Relaxed structures from a DFT study of Hf on Ge's site at the 90° Shockley partial in Ge (Fd-3m)

They can include metastable forms and reference structures, such as a clean host or a free molecule. Learned potentials proposed many of the starting structures, and made any amorphous part.

The defect in the dipole's cell (Ge575Hf, charge -2), relaxed in r2SCAN:
576
Lattice="19.6782 -19.7375 0.0104 21.9969 19.7375 -0.0297 0 0 16.0607" pbc="T T T"
Ge 20.507 -16.857 0.024
Ge 22.786 -16.015 0.02
Ge 15.715 -13.597 0.014
Ge 22.697 -13.556 0.013
Ge 18.036 -12.754 0.016
Ge 24.975 -12.686 0.008
Ge 11 -10.323 0.02
Ge 18.013 -10.285 0.012
Ge 24.954 -10.242 0.003
Ge 20.336 -9.457 0.008
Ge 20.374 -6.994 0.008
Ge 15.728 -6.169 0.004
Ge 22.698 -6.164 0.002
Ge 29.593 -6.168 0.005
Ge 8.613 -6.149 0.012
Ge 36.354 -3.817 -0.014
Ge 8.531 -3.671 0.002
Ge 15.834 -3.697 0.004
Ge 22.808 -3.704 0.005
Ge 29.654 -3.721 0.003
Ge 3.834 -2.878 0.026
Ge 18.207 -2.884 0.003
Ge 25.135 -2.872 -0.006
Ge 18.525 -0.431 0.01
Ge 20.86 0.414 -0.007
Ge 28.161 2.811 -0.013
Ge 35.485 2.755 -0.007
Ge 7.672 2.919 -0.002
Ge 21.149 2.868 0.003
Ge 14.355 3.019 0.016
Ge 30.583 3.557 -0.003
Ge 23.495 3.698 0.003
Ge 37.788 3.671 -0.004
Ge 16.658 3.765 0.002
Ge 30.628 6.062 0.009
Ge 16.719 6.202 -0.001
Ge 23.606 6.16 0.001
Ge 32.98 6.902 -0.009
Ge 19.025 7.004 -0.003
Ge 25.948 6.971 0.003
Ge 25.979 9.441 -0.001
Ge 19.048 9.451 -0.003
Ge 14.457 10.274 0.004
Ge 21.352 10.279 -0.007
Ge 28.314 10.255 0.005
Ge 14.429 12.71 0.017
Ge 21.318 12.735 -0.008
Ge 28.29 12.735 -0.005
Ge 16.731 13.495 -0.014
Ge 23.623 13.562 -0.008
Ge 23.529 16.021 -0.009
Ge 18.916 16.832 -0.011
Ge 3.522 -0.412 0.1
Ge 1.169 0.418 0.057
Ge 7.953 0.449 0.078
Ge 13.922 0.641 0.277
Ge 32.683 -0.356 0.769
Ge 11.605 0.65 1.31
Ge 34.907 -0.608 1.847
Ge 11.04 3.004 1.843
Ge 12.198 -6.091 1.945
Ge 12.236 -3.584 1.878
Ge 8.717 7.078 1.936
Ge 17.032 -16.864 2.022
Ge 19.328 -16.022 2.028
Ge 19.227 -13.564 2.02
Ge 26.126 -13.521 2
Ge 14.492 -12.816 2.021
Ge 21.53 -12.735 2.017
Ge 14.495 -10.316 2.013
Ge 21.501 -10.277 2.012
Ge 28.381 -10.235 1.977
Ge 16.833 -9.475 2.022
Ge 30.696 -9.478 1.992
Ge 9.835 -9.447 2.026
Ge 23.804 -9.437 2.011
Ge 30.692 -7.057 1.992
Ge 16.873 -6.993 2.023
Ge 23.836 -6.985 2.009
Ge 9.844 -6.936 2.014
Ge 19.217 -6.176 2.018
Ge 26.145 -6.162 1.997
Ge 32.955 -6.186 2.028
Ge 5.037 -3.688 2.039
Ge 19.326 -3.708 2.023
Ge 26.245 -3.709 1.997
Ge 32.93 -3.729 2.029
Ge 35.241 -3.015 2
Ge 21.673 -2.878 2.011
Ge 28.559 -2.903 2.017
Ge 7.36 -2.828 2.049
Ge 14.68 -2.821 1.99
Ge 21.941 -0.421 2.013
Ge 28.769 -0.437 1.964
Ge 17.491 0.419 2.039
Ge 24.297 0.412 1.979
Ge 39.38 0.413 1.988
Ge 4.265 2.887 2.022
Ge 17.716 2.877 2.013
Ge 24.636 2.863 2.01
Ge 34.152 3.49 1.998
Ge 20.037 3.703 2.012
Ge 27.025 3.654 2.01
Ge 6.509 3.772 1.985
Ge 13.269 3.901 1.996
Ge 34.147 6.019 1.996
Ge 27.115 6.131 2.009
Ge 20.143 6.161 2.007
Ge 13.297 6.307 2.004
Ge 29.479 6.918 2.029
Ge 15.607 7.039 2.005
Ge 22.463 6.993 2.006
Ge 29.501 9.422 2.011
Ge 15.609 9.468 2.005
Ge 22.498 9.454 2.005
Ge 17.907 10.274 2.006
Ge 24.82 10.28 2.004
Ge 17.872 12.714 2.006
Ge 24.796 12.747 2.004
Ge 20.157 13.554 2
Ge 27.117 13.58 2.004
Ge 20.064 16.005 1.997
Ge 22.341 16.846 1.999
Ge 22.029 19.31 2.007
Ge 15.177 -0.388 2.085
Ge 4.684 0.436 2.106
Ge 31.666 2.76 2.09
Ge 7.095 -0.355 2.208
Ge 31.064 0.342 2.409
Ge 11.745 -0.358 3.614
Ge 11.134 -2.768 3.913
Ge 35.875 0.369 3.907
Ge 9.885 3.86 3.864
Ge 9.872 6.284 3.919
Ge 20.502 -16.855 4.039
Ge 22.782 -16.013 4.036
Ge 15.725 -13.589 4.026
Ge 22.685 -13.561 4.026
Ge 18.044 -12.755 4.028
Ge 24.973 -12.727 4.017
Ge 11.004 -10.314 4.028
Ge 18.02 -10.288 4.024
Ge 24.938 -10.283 4.014
Ge 20.341 -9.462 4.021
Ge 27.23 -9.46 3.993
Ge 13.332 -9.439 4.013
Ge 20.377 -7 4.019
Ge 27.235 -7.032 4.003
Ge 13.351 -6.933 3.989
Ge 29.544 -6.295 3.997
Ge 22.697 -6.166 4.016
Ge 8.685 -6.061 4.034
Ge 15.713 -6.137 4.03
Ge 29.569 -3.889 4.005
Ge 36.335 -3.774 4.039
Ge 15.79 -3.654 4.038
Ge 22.805 -3.709 4.012
Ge 8.674 -3.538 4.028
Ge 3.804 -2.886 4.037
Ge 18.183 -2.868 4.034
Ge 25.126 -2.881 4.003
Ge 3.472 -0.422 4.047
Ge 25.352 -0.423 4.003
Ge 38.247 -0.43 3.971
Ge 1.139 0.419 4.033
Ge 20.851 0.414 4.049
Ge 27.675 0.37 3.978
Ge 28.153 2.811 4.043
Ge 35.489 2.825 3.991
Ge 14.291 2.91 3.982
Ge 21.154 2.868 4.021
Ge 7.621 3.017 4.019
Ge 16.605 3.708 4.015
Ge 23.498 3.702 4.014
Ge 37.808 3.681 3.997
Ge 16.698 6.161 4.009
Ge 23.613 6.168 4.012
Ge 32.994 6.913 4.012
Ge 19.007 6.981 4.014
Ge 25.957 6.986 4.009
Ge 12.16 7.079 4.008
Ge 19.037 9.433 4.011
Ge 12.154 9.498 4.009
Ge 25.997 9.463 4.008
Ge 14.459 10.278 4.003
Ge 21.34 10.27 4.013
Ge 28.337 10.298 4.008
Ge 14.434 12.71 4.005
Ge 21.306 12.728 4.01
Ge 28.338 12.793 4.005
Ge 16.722 13.525 4.017
Ge 23.609 13.555 4.009
Ge 23.508 16.013 4.008
Ge 18.906 16.847 4.001
Ge 31.798 -2.982 4.11
Ge 18.487 -0.413 4.095
Ge 14.039 0.445 4.067
Ge 30.593 3.588 4.128
Ge 30.632 6.087 4.071
Ge 8.06 0.63 4.307
Ge 31.198 -0.648 4.656
Ge 10.367 0.643 5.349
Ge 28.927 -0.64 5.801
Ge 10.922 2.987 5.873
Ge 17.005 -16.871 6.05
Ge 19.309 -16.036 6.046
Ge 19.217 -13.575 6.042
Ge 26.119 -13.51 6.04
Ge 14.551 -12.751 6.036
Ge 21.522 -12.747 6.037
Ge 14.527 -10.272 6.019
Ge 21.489 -10.289 6.033
Ge 28.383 -10.255 5.996
Ge 9.838 -9.453 6.04
Ge 16.859 -9.452 6.031
Ge 23.792 -9.459 6.022
Ge 30.683 -9.457 6.025
Ge 16.893 -6.983 6.026
Ge 23.816 -7.01 6.024
Ge 30.68 -7.037 6.026
Ge 9.846 -6.946 6.037
Ge 32.982 -6.267 6.037
Ge 19.235 -6.17 6.028
Ge 26.12 -6.202 6.012
Ge 12.194 -6.097 6.014
Ge 26.18 -3.765 6.016
Ge 5.021 -3.71 6.033
Ge 19.347 -3.708 6.027
Ge 12.224 -3.593 5.989
Ge 28.481 -3.022 5.993
Ge 21.695 -2.876 6.025
Ge 35.165 -2.91 6.015
Ge 7.322 -2.824 6.024
Ge 21.98 -0.422 6.04
Ge 34.947 -0.431 5.99
Ge 24.31 0.422 6.027
Ge 39.345 0.403 6.011
Ge 4.263 2.898 6.035
Ge 17.7 2.872 6.031
Ge 24.627 2.875 6.027
Ge 13.231 3.749 5.998
Ge 20.031 3.692 6.026
Ge 27 3.685 6.026
Ge 34.312 3.662 6.036
Ge 6.514 3.792 6.046
Ge 34.228 6.136 6.018
Ge 13.264 6.196 6.003
Ge 20.14 6.153 6.021
Ge 27.104 6.156 6.023
Ge 8.728 7.05 5.955
Ge 15.572 6.995 6.009
Ge 22.463 6.983 6.021
Ge 29.455 6.977 6.04
Ge 15.591 9.436 6.006
Ge 22.497 9.445 6.018
Ge 29.491 9.46 6.024
Ge 17.893 10.254 6.016
Ge 24.819 10.267 6.018
Ge 17.865 12.698 6.017
Ge 24.789 12.733 6.014
Ge 20.147 13.56 6.014
Ge 27.108 13.562 6.013
Ge 20.056 16.018 6.017
Ge 22.34 16.852 6.018
Ge 22.038 19.319 6.018
Ge 32.95 -3.851 6.066
Ge 14.636 -2.818 6.072
Ge 6.807 -0.384 6.132
Ge 4.503 0.43 6.076
Ge 17.322 0.426 6.109
Ge 31.984 2.808 6.094
Ge 14.895 -0.349 6.21
Ge 32.645 0.404 6.226
Ge 10.231 -0.39 7.625
Ge 10.854 -2.805 7.92
Ge 27.922 0.349 7.89
Ge 9.886 3.845 7.914
Ge 22.689 -13.563 8.045
Ge 24.967 -12.696 8.039
Ge 18.019 -10.279 8.045
Ge 24.942 -10.254 8.033
Ge 13.345 -9.463 8.03
Ge 20.341 -9.454 8.042
Ge 27.242 -9.436 8.005
Ge 13.38 -6.973 8.006
Ge 20.378 -6.99 8.042
Ge 27.264 -6.998 8.018
Ge 15.735 -6.163 8.037
Ge 22.702 -6.162 8.036
Ge 29.569 -6.206 8.033
Ge 8.615 -6.149 8.043
Ge 29.608 -3.77 8.023
Ge 36.313 -3.764 8.012
Ge 8.532 -3.671 8.033
Ge 15.84 -3.693 8.038
Ge 22.813 -3.7 8.039
Ge 18.214 -2.881 8.038
Ge 25.144 -2.873 8.028
Ge 25.508 -0.425 7.974
Ge 38.272 -0.432 8.042
Ge 20.879 0.411 8.043
Ge 28.204 2.818 7.989
Ge 7.67 2.918 8.029
Ge 21.152 2.866 8.037
Ge 14.353 3.02 8.048
Ge 30.614 3.609 8.029
Ge 23.498 3.696 8.039
Ge 37.804 3.682 8.042
Ge 16.654 3.77 8.032
Ge 30.643 6.102 8.019
Ge 16.714 6.208 8.026
Ge 23.607 6.159 8.033
Ge 9.862 6.268 7.965
Ge 33.002 6.923 8.029
Ge 12.159 7.047 8.005
Ge 19.023 7.003 8.026
Ge 25.949 6.969 8.036
Ge 19.046 9.449 8.023
Ge 25.981 9.44 8.031
Ge 12.154 9.47 8.01
Ge 14.465 10.239 8.02
Ge 21.348 10.283 8.022
Ge 28.313 10.262 8.038
Ge 14.446 12.661 8.025
Ge 21.314 12.74 8.02
Ge 28.289 12.739 8.027
Ge 16.716 13.529 8.012
Ge 23.62 13.564 8.022
Ge 23.527 16.023 8.022
Ge 18.894 16.844 8.022
Ge 20.496 -16.86 8.058
Ge 22.777 -16.021 8.052
Ge 15.724 -13.585 8.054
Ge 18.043 -12.748 8.052
Ge 11.009 -10.308 8.052
Ge 31.909 -3.002 8.095
Ge 3.833 -2.878 8.056
Ge 3.504 -0.414 8.124
Ge 18.537 -0.428 8.051
Ge 35.916 0.328 8.112
Ge 1.142 0.413 8.085
Ge 7.952 0.449 8.106
Ge 35.501 2.789 8.052
Ge 13.921 0.642 8.309
Ge 32.458 -0.637 8.403
Ge 11.603 0.65 9.341
Ge 12.236 -3.584 9.909
Ge 11.038 3.003 9.874
Ge 26.121 -13.526 10.032
Ge 14.499 -10.315 10.047
Ge 21.503 -10.277 10.046
Ge 28.371 -10.247 10.01
Ge 30.679 -9.487 10.031
Ge 23.806 -9.436 10.044
Ge 30.674 -7.069 10.034
Ge 23.842 -6.983 10.043
Ge 9.845 -6.938 10.047
Ge 26.153 -6.158 10.03
Ge 12.199 -6.091 9.978
Ge 26.255 -3.705 10.037
Ge 35.187 -3.016 10.043
Ge 21.69 -2.874 10.048
Ge 28.572 -2.906 10.043
Ge 14.68 -2.821 10.021
Ge 34.546 -0.649 10.027
Ge 28.801 -0.45 10.022
Ge 22.004 -0.421 10.05
Ge 24.394 0.399 10.022
Ge 17.714 2.882 10.044
Ge 24.661 2.857 10.033
Ge 27.052 3.635 10.031
Ge 20.037 3.703 10.043
Ge 6.505 3.769 10.015
Ge 13.267 3.901 10.028
Ge 34.153 6.02 10.04
Ge 27.127 6.12 10.031
Ge 20.142 6.161 10.035
Ge 13.295 6.307 10.037
Ge 15.605 7.038 10.037
Ge 22.463 6.992 10.036
Ge 8.71 7.07 9.969
Ge 29.503 9.422 10.039
Ge 15.609 9.464 10.039
Ge 22.497 9.454 10.033
Ge 17.905 10.274 10.027
Ge 24.82 10.278 10.034
Ge 17.867 12.714 10.021
Ge 24.795 12.745 10.033
Ge 20.152 13.556 10.028
Ge 27.116 13.579 10.036
Ge 20.058 16.006 10.023
Ge 22.335 16.845 10.026
Ge 22.016 19.308 10.046
Ge 17.026 -16.875 10.074
Ge 19.321 -16.026 10.067
Ge 19.226 -13.567 10.058
Ge 14.493 -12.814 10.06
Ge 21.529 -12.735 10.051
Ge 16.837 -9.473 10.055
Ge 9.839 -9.45 10.061
Ge 16.878 -6.991 10.057
Ge 32.978 -6.341 10.058
Ge 19.224 -6.172 10.052
Ge 32.964 -3.947 10.079
Ge 5.036 -3.689 10.069
Ge 19.337 -3.704 10.057
Ge 7.359 -2.829 10.078
Ge 15.177 -0.387 10.117
Ge 4.678 0.434 10.13
Ge 17.49 0.423 10.071
Ge 31.085 0.373 10.077
Ge 39.362 0.398 10.053
Ge 31.686 2.778 10.086
Ge 4.262 2.885 10.052
Ge 34.17 3.493 10.054
Ge 29.486 6.92 10.054
Ge 7.091 -0.356 10.233
Ge 11.742 -0.359 11.643
Ge 32.514 -0.539 11.789
Ge 11.132 -2.769 11.944
Ge 9.884 3.858 11.895
Ge 24.981 -12.713 12.049
Ge 24.954 -10.263 12.046
Ge 13.329 -9.446 12.045
Ge 27.248 -9.428 12.026
Ge 27.274 -6.988 12.036
Ge 13.351 -6.938 12.021
Ge 22.706 -6.16 12.05
Ge 29.582 -6.199 12.036
Ge 36.353 -3.797 12.042
Ge 22.824 -3.702 12.049
Ge 25.152 -2.87 12.047
Ge 38.233 -0.441 12.048
Ge 35.827 0.262 12.016
Ge 14.29 2.909 12.012
Ge 21.162 2.869 12.046
Ge 7.62 3.016 12.049
Ge 16.602 3.712 12.047
Ge 23.511 3.696 12.038
Ge 37.77 3.651 12.04
Ge 16.695 6.167 12.045
Ge 23.618 6.164 12.038
Ge 9.871 6.281 11.951
Ge 19.006 6.983 12.041
Ge 25.965 6.976 12.035
Ge 12.158 7.077 12.041
Ge 19.035 9.434 12.035
Ge 12.153 9.496 12.043
Ge 26 9.456 12.035
Ge 21.339 10.268 12.04
Ge 28.34 10.289 12.042
Ge 21.305 12.725 12.036
Ge 28.338 12.786 12.036
Ge 16.73 13.509 12.037
Ge 23.609 13.552 12.037
Ge 23.506 16.01 12.034
Ge 18.917 16.843 12.03
Ge 20.509 -16.855 12.071
Ge 22.788 -16.008 12.068
Ge 15.713 -13.615 12.063
Ge 22.693 -13.554 12.058
Ge 18.033 -12.764 12.063
Ge 11.003 -10.326 12.065
Ge 18.018 -10.296 12.058
Ge 20.34 -9.463 12.054
Ge 20.384 -6.999 12.053
Ge 8.684 -6.063 12.065
Ge 15.712 -6.14 12.061
Ge 29.64 -3.761 12.059
Ge 15.79 -3.655 12.068
Ge 8.672 -3.54 12.058
Ge 3.803 -2.888 12.066
Ge 18.185 -2.867 12.063
Ge 31.932 -2.945 12.064
Ge 3.481 -0.423 12.076
Ge 18.498 -0.412 12.119
Ge 25.469 -0.421 12.066
Ge 1.153 0.418 12.057
Ge 14.036 0.445 12.096
Ge 20.869 0.413 12.07
Ge 27.838 0.357 12.112
Ge 35.461 2.734 12.06
Ge 28.179 2.814 12.073
Ge 30.635 6.066 12.085
Ge 32.988 6.899 12.05
Ge 14.466 10.254 12.055
Ge 14.447 12.675 12.07
Ge 30.597 3.568 12.159
Ge 8.057 0.628 12.335
Ge 10.364 0.642 13.378
Ge 10.921 2.985 13.903
Ge 14.504 -10.31 14.05
Ge 28.386 -10.249 14.026
Ge 26.144 -6.171 14.045
Ge 12.191 -6.1 14.044
Ge 12.222 -3.595 14.019
Ge 35.254 -2.962 14.047
Ge 29.124 -0.547 14.035
Ge 24.322 0.417 14.046
Ge 39.412 0.4 14.022
Ge 13.231 3.747 14.029
Ge 13.265 6.193 14.033
Ge 20.141 6.157 14.049
Ge 22.466 6.981 14.047
Ge 8.73 7.055 13.985
Ge 22.497 9.444 14.045
Ge 17.897 10.246 14.046
Ge 24.82 10.263 14.045
Ge 17.872 12.686 14.04
Ge 24.79 12.73 14.042
Ge 20.154 13.55 14.045
Ge 27.108 13.559 14.043
Ge 20.064 16.004 14.04
Ge 22.345 16.848 14.046
Ge 17.012 -16.881 14.075
Ge 19.313 -16.035 14.077
Ge 19.222 -13.574 14.071
Ge 26.122 -13.506 14.07
Ge 14.505 -12.803 14.064
Ge 21.526 -12.74 14.067
Ge 21.497 -10.282 14.063
Ge 9.835 -9.458 14.071
Ge 16.84 -9.474 14.06
Ge 23.802 -9.445 14.053
Ge 30.682 -9.445 14.053
Ge 9.843 -6.95 14.068
Ge 16.883 -6.998 14.056
Ge 23.836 -6.994 14.056
Ge 30.679 -7.023 14.056
Ge 19.227 -6.178 14.056
Ge 32.971 -6.244 14.079
Ge 33.004 -3.817 14.084
Ge 5.019 -3.712 14.062
Ge 19.344 -3.713 14.055
Ge 26.232 -3.731 14.054
Ge 21.692 -2.877 14.053
Ge 28.53 -2.92 14.055
Ge 7.321 -2.825 14.054
Ge 14.633 -2.819 14.101
Ge 34.673 -0.571 14.058
Ge 21.988 -0.423 14.062
Ge 4.508 0.431 14.106
Ge 17.319 0.426 14.129
Ge 31.831 2.578 14.122
Ge 4.269 2.899 14.064
Ge 17.702 2.872 14.058
Ge 24.632 2.872 14.055
Ge 34.19 3.529 14.063
Ge 20.034 3.695 14.051
Ge 27.004 3.679 14.055
Ge 6.518 3.795 14.076
Ge 34.175 6.039 14.055
Ge 27.105 6.149 14.054
Ge 29.463 6.947 14.07
Ge 15.572 6.995 14.053
Ge 15.592 9.436 14.061
Ge 29.494 9.437 14.056
Ge 22.081 19.318 14.053
Ge 6.81 -0.385 14.163
Ge 14.893 -0.349 14.236
Hf 31.894 -0.164 14.301
Ge 10.231 -0.391 15.656
Ge 35.996 0.314 15.935
Ge 27.822 0.353 15.939
Ge 9.887 3.847 15.944
Ge 27.255 -9.416 16.034
Ge 13.375 -6.981 16.034
Ge 27.283 -6.973 16.05
Ge 10.854 -2.806 15.95
Ge 31.922 -2.764 16.042
Ge 25.446 -0.421 16.036
Ge 38.328 -0.441 16.025
Ge 9.864 6.271 15.994
Ge 12.162 7.049 16.033
Ge 12.158 9.472 16.034
Ge 13.335 -9.474 16.057
